Computed values

crystal	system	theory	remark	electric quadrupole coupling constant C_Q of the O-17 nucleus [MHz]
amorphous InGaZnO4 (cooled at 270 K/ps)	O atom (bonded to 1 In, 1 Ga and 2 Zn; 3.35 Å from the defect) at an O vacancy (charge 0; the missing O was bonded to 1 In, 2 Ga and 1 Zn; nearest metals Ga at 1.5 Å, Zn at 1.7 Å, Ga at 2.4 Å, In at 2.5 Å and In at 3.5 Å)	LAK on r2SCAN geometries	such values missed their lab check; a learned potential made the glass	2.74